{"compound": "gas-phase ligand exchange Ru(MeCp)2 + Al(CH3)3 → Ru(MeCp)(CH3) + Al(MeCp)(CH3)2", "method": "ωB97X-D3(BJ)", "Ru–C interatomic distance for the bond that reacts in the first reactant [Å]": 2.16, "first-reactant Mayer bond order for the Ru–C bond that undergoes reaction": 2.42, "Hirshfeld atomic charge on ruthenium in reactant 1 [e]": 0.30, "length of the aluminum–carbon bond that reacts in the second reactant [Å]": 1.96, "MBO(Al–C) for the reacting bond in the second reactant": 1.05, "q(Al) (Hirshfeld, second reactant) [e]": 0.59}